Calculated properties

[GGA-PBEsol] Nb2WZr (space group Fm-3m): resistivity at 300 K = 21.8 μΩ cm
[r²SCAN] SnTa (space group P6/mmm): resistivity at 300 K = 33.5 μΩ cm
[r²SCAN] CoWP (space group P-62m): resistivity at 300 K = 74.6 μΩ cm
[GGA-PBEsol] CuIr2Ta (space group P4/mmm): resistivity at 300 K = 11.4 μΩ cm
[GGA-PBEsol] Ti3HfIn2 (space group P4/mmm): resistivity at 300 K = 31.5 μΩ cm
[GGA-PBEsol] CuRu5W2 (space group Amm2): resistivity at 300 K = 28.9 μΩ cm
[GGA-PBEsol] NiCuSb (space group P4/nmm), on the lattice of RhNiSb: resistivity at 300 K = 17.4 μΩ cm
[GGA-PBEsol] hcp Hf (space group P63/mmc): resistivity at 300 K = 29.6 μΩ cm [experiment: resistivity = 29.4 μΩ cm (273 K, electrical conductivity)]
[GGA-PBEsol] TiNbVW (space group F-43m): resistivity at 300 K = 25.2 μΩ cm
[GGA-PBEsol] NiCuHf (space group I4mm), on the lattice of HfPdNi: resistivity at 300 K = 18.5 μΩ cm
[GGA-PBEsol] TaTi2Ge (space group Fm-3m), on the lattice of Ti2TaSn: resistivity at 300 K = 48.6 μΩ cm
[GGA-PBEsol] VTa2B4 (space group Immm): resistivity at 300 K = 12.6 μΩ cm